First-principles data

Calculations on Sn3PbBa2O9 (space group P4/mmm, no. 123) (+1% strain applied along the [100] axis) with r²SCAN yield a lattice constant c of 12.32 Å, a crystal density of 7.748 g/cc, a mean nearest-neighbour distance of 2.225 Å, a shortest center-to-vertex distance in the O coordination polyhedron of 2.026 Å, a d_max from O to its first coordination shell of 2.080 Å and a ⟨ε_⊥⟩ of -0.241 %.
Calculations on baddeleyite-type TiO2 with GGA-PBEsol yield a cell length a of 4.784 Å, a cell length b of 4.866 Å, a lattice constant c of 5.005 Å, a crystal density of 4.624 g/cc, a mean nearest-neighbour distance of 1.914 Å and a β angle of the conventional unit cell of 100.0 deg. Experiment gives it a density of 4.72 g/cm³ (akaogiite).
Calculations on Cu3Al3InSc2O12 (space group Cm, no. 8) with SevenNet-0 (machine-learned potential) yield a lowest zone-center optical phonon frequency (negative if imaginary) of 53.56 cm⁻¹.
With LAK, we obtain for CrLiNaO4 (space group Cmcm, no. 63) (shear strain of +6.75% between the [001] and [100] directions) (remark: doubtful) a calculated energy gap of 2.4 eV.